Simulation summary

Within r²SCAN, Zn2BeCd3Se6 (P3m1) is found to have a cell volume per atom of 24.8 Å³ per atom.
Zr5WZn2 (No. 139) was studied in PET-OMAD-S (machine-learned potential), where its c44 equals 43.95 GPa, its Poisson's ratio from the Hill-averaged bulk and shear moduli equals 0.413, its polycrystalline longitudinal elastic wave velocity vl equals 3.966 km s⁻¹, its shear sound speed (polycrystalline) equals 1.530 km s⁻¹ and its θD^el equals 193.9 K.
Within GGA-PBEsol, Hf2OCl5 (No. 139) (under biaxial strain of -2% in the (001) plane) is found to have a DOS near EF (about ±0.2 eV) of 0.288 states/eV per atom, a strain energy of 11.78 meV atom⁻¹ and a ⟨σ∥⟩ (tension positive) of -3.562 GPa.
Rh7In (No. 225) was studied in r²SCAN+SOC, where its DOS near EF (about ±0.2 eV) equals 1.017 states/eV per atom.